Task: estimate the HSE03 result for a H_i^0 center in Ta2Zr in Fd-3m, no. 227 (24-atom simulation cell).
Answer: near-Fermi-level density of states (DOS, window half-width ≈ 0.4 eV) 1.548 states/eV per atom

Q: What does rVV10 give for a S_Se center (site 2 of 2) in PtSeTe in C2/m, no. 12 (1 in every 12 substituted)?
A: The near-Fermi-level density of states (DOS, window half-width ≈ 0.4 eV) is 0.369 states/eV per atom.

Task: estimate the PBEsol result for Ta substituting for Ti (site 2 of 2) in Zr2Ti3VC6 in P4/mmm (1 in 12).
Answer: near-Fermi-level density of states (DOS, window half-width ≈ 0.4 eV) 0.291 states/eV per atom

Task: estimate the HSE06 result for Pt substituting for Ni in NiGa5 in I4/mcm (1 in 4) (remark: doubtful).
Answer: near-Fermi-level density of states (DOS, window half-width ≈ 0.4 eV) 0.191 states/eV per atom

Q: What does r2SCAN give for La2MgRh4Si3 in P-4m2, no. 115?
A: The near-Fermi-level density of states (DOS, window half-width ≈ 0.4 eV) is 0.563 states/eV per atom.

Q: What does HSE06 give for Al2CoCu in Cmme, no. 67?
A: The near-Fermi-level density of states (DOS, window half-width ≈ 0.4 eV) is 0.093 states/eV per atom.

Task: estimate the optB86b-vdW result for GePtRh in F-43m, no. 216.
Answer: near-Fermi-level density of states (DOS, window half-width ≈ 0.4 eV) 0.391 states/eV per atom

Q: What does PBEsol give for Hf7NbRh2Zn2 in I4/mmm, no. 139 (distant pair)?
A: The near-Fermi-level density of states (DOS, window half-width ≈ 0.4 eV) is 0.655 states/eV per atom and the pair binding energy (negative = bound) is -0.011 eV.

Task: estimate the PBEsol result for a Mo_Ti center in NbSiTi in P31m, no. 157 (1 in every 9 substituted).
Answer: near-Fermi-level density of states (DOS, window half-width ≈ 0.4 eV) 0.778 states/eV per atom

Task: estimate the PBEsol result for LaO6Ru2Sc in R3, no. 146.
Answer: near-Fermi-level density of states (DOS, window half-width ≈ 0.4 eV) 0.536 states/eV per atom, spin polarisation in the vicinity of the Fermi level -40.33 % and highest spin moment of any atom 0.674 μ_B

Task: estimate the LDA result for Pd26SiTa9 in I4/mmm, no. 139.
Answer: near-Fermi-level density of states (DOS, window half-width ≈ 0.4 eV) 0.419 states/eV per atom

Task: estimate the r²SCAN+rVV10 result for Co4Pd3 in P3m1, no. 156.
Answer: near-Fermi-level density of states (DOS, window half-width ≈ 0.4 eV) 0.847 states/eV per atom, spin polarisation in the vicinity of the Fermi level -67.30 % and highest spin moment of any atom 2.178 μ_B

Q: What does HSE06 give for La2NTe in Cccm, no. 66?
A: The near-Fermi-level density of states (DOS, window half-width ≈ 0.4 eV) is 0.429 states/eV per atom.

Q: What does PBEsol+U give for a F_O center (site 3 of 3) in Ca3Cu2O5 in Immm, no. 71 (20% F substitution)?
A: The near-Fermi-level density of states (DOS, window half-width ≈ 0.4 eV) is 0.136 states/eV per atom.

Task: estimate the HSE06 result for a Pb_Mg center (13-fold site) in GaMg2 in P-62m, no. 189 (1 in every 18 substituted) (remark: doubtful).
Answer: near-Fermi-level density of states (DOS, window half-width ≈ 0.4 eV) 0.283 states/eV per atom

Q: What does EV93 give for a V_Y^0 center (site 1 of 2) in CaLaRuY2 in P4/mmm, no. 123 (30-atom simulation cell)?
A: The near-Fermi-level density of states (DOS, window half-width ≈ 0.4 eV) is 1.028 states/eV per atom.

Q: What does r2SCAN give for an As_P^0 center in AsHf2P in P6_3/mmc, no. 194 (32-atom simulation cell)?
A: The near-Fermi-level density of states (DOS, window half-width ≈ 0.4 eV) is 0.247 states/eV per atom.

Q: What does HSE06 give for a neutral N vacancy (next to 6 Nb) in Ta3Nb2N5 in P-6m2 (40-atom cell)?
A: The near-Fermi-level density of states (DOS, window half-width ≈ 0.4 eV) is 0.143 states/eV per atom.

Task: estimate the r2SCAN result for an Ag_Pd^0 center (next to 6 Ag, 4 Pd and 2 Sn) in Ag5Pd6Sn in P2/m, no. 10 (24-atom simulation cell).
Answer: near-Fermi-level density of states (DOS, window half-width ≈ 0.4 eV) 0.257 states/eV per atom

Task: estimate the AM05 result for Ru substituting for Al in β1-Cu3Al in Fm-3m (1 in 8).
Answer: near-Fermi-level density of states (DOS, window half-width ≈ 0.4 eV) 0.346 states/eV per atom

Q: What does AM05 give for Ba3BiO in Pm-3m, no. 221 (remark: doubtful)?
A: The near-Fermi-level density of states (DOS, window half-width ≈ 0.4 eV) is 0.634 states/eV per atom.

Q: What does HSE06 give for AgNi2Zr2 in P4/mbm, no. 127?
A: The near-Fermi-level density of states (DOS, window half-width ≈ 0.4 eV) is 0.567 states/eV per atom.

Q: What does HSE06 give for a Ge_In center in Ba5InPt2 in Fmmm, no. 69 (1 in every 4 substituted)?
A: The near-Fermi-level density of states (DOS, window half-width ≈ 0.4 eV) is 0.576 states/eV per atom.

Task: estimate the PBEsol result for a neutral Ge vacancy in Ti6PtGe2 in P-62m (27-atom cell).
Answer: near-Fermi-level density of states (DOS, window half-width ≈ 0.4 eV) 1.113 states/eV per atom

Q: What does MS-PBEl give for a Zr_Ge^0 center in GeP2Zr4 in P2_1/m, no. 11 (28-atom simulation cell)?
A: The near-Fermi-level density of states (DOS, window half-width ≈ 0.4 eV) is 0.556 states/eV per atom.

Task: estimate the HSE12 result for a Ge_Ga center in Ba2GaSn6 in Fm-3m, no. 225 (1 in every 4 substituted).
Answer: near-Fermi-level density of states (DOS, window half-width ≈ 0.4 eV) 0.392 states/eV per atom

Q: What does EV93 give for Al9CuMo2 in P312, no. 149?
A: The near-Fermi-level density of states (DOS, window half-width ≈ 0.4 eV) is 0.481 states/eV per atom.

Q: What does rVV10 give for Mo3NbS6Se2 in Pm, no. 6?
A: The near-Fermi-level density of states (DOS, window half-width ≈ 0.4 eV) is 0.346 states/eV per atom.

Q: What does r²SCAN+SOC give for a neutral Zr-on-Al antisite in Zr3IrRhNiAl3 in P3 (27-atom cell)?
A: The near-Fermi-level density of states (DOS, window half-width ≈ 0.4 eV) is 0.536 states/eV per atom.

Task: estimate the vdW-DF-C09 result for Ca2CuPt3 in R-3m, no. 166.
Answer: near-Fermi-level density of states (DOS, window half-width ≈ 0.4 eV) 0.490 states/eV per atom

Task: estimate the HSE06 result for Zn substituting for Cu in CuHf2Bi3 in P-4m2 (1 in 4).
Answer: near-Fermi-level density of states (DOS, window half-width ≈ 0.4 eV) 0.422 states/eV per atom

Q: What does HSE06 give for an Al_i^0 center in AlInS2 in I4/mcm, no. 140 (32-atom simulation cell)?
A: The near-Fermi-level density of states (DOS, window half-width ≈ 0.4 eV) is 0.079 states/eV per atom.